First-principles data

| formula | symmetry | functional | result | experimental value |
|---|---|---|---|---|
| UCdKCl$_6$ | P$\bar{3}$1c, #163 | r2SCAN+U | saturation magnetisation μ_0M_s 0.12 T | - |
| CsMn2GeI8 | C2/m | r2SCAN+U+rVV10 | saturation magnetisation μ_0M_s 0.21 T; spin polarization ratio at the Fermi level 23 % | - |
| NiC$_6$N$_2$H$_4$Br$_2$ | Pmc2$_1$, #26 | r2SCAN+rVV10 | saturation magnetisation μ_0M_s 0.11 T | - |
| RuYF$_6$ | R$\bar{3}$, #148 | r2SCAN | saturation magnetisation μ_0M_s 0.095 T | - |
| AgCu2SnF8 | C2/m | r2SCAN+U | saturation magnetisation μ_0M_s 0.069 T; spin polarization ratio at the Fermi level -100 % | - |
| Cu$_2$Cl$_3$ | Cc, #9 | r2SCAN | saturation magnetisation μ_0M_s 0.11 T; spin polarization ratio at the Fermi level -96 % | - |
| NiPtF6 | P-31c | r2SCAN+U | saturation magnetisation μ_0M_s 0.25 T | NiPtF6 (phase not stated): saturation moment per atom = 0.138 μB (4.2 K) |
| GdK$_2$P$_2$S$_7$ | C2, #5 | r2SCAN+rVV10 | saturation magnetisation μ_0M_s 0.26 T | - |
| double perovskite IrCoLa$_2$O$_6$ | - | r2SCAN+U | saturation magnetisation μ_0M_s 0.37 T | - |
| MnCdCsCl$_6$ | C2, #5 | r2SCAN+U+rVV10 | saturation magnetisation μ_0M_s 0.16 T | - |
| Ni$_{12}$FeSb$_3$ | P4/mmm, #123 | r2SCAN | saturation magnetisation μ_0M_s 0.36 T; spin polarization ratio at the Fermi level -15 % | - |
| Co$_2$Ni$_2$Li$_3$O$_8$ | P$\bar{1}$, #2 | r2SCAN+U | saturation magnetisation μ_0M_s 0.088 T | - |
| ZrMnNi6 | P4/mmm | r2SCAN | saturation magnetisation μ_0M_s 0.71 T; spin polarization ratio at the Fermi level -53 % | - |
| HgCuCs$_2$F$_6$ | I4/mmm, #139 | r2SCAN | saturation magnetisation μ_0M_s 0.066 T | - |
| Pt$_2$Ni$_6$W | P$\bar{1}$, #2 | r2SCAN | saturation magnetisation μ_0M_s 0.23 T; spin polarization ratio at the Fermi level -38 % | - |
| C$_{12}$H$_{36}$Br$_2$P$_4$Tc | I$\bar{4}$2m, #121 | r2SCAN+rVV10 | saturation magnetisation μ_0M_s 0.022 T | - |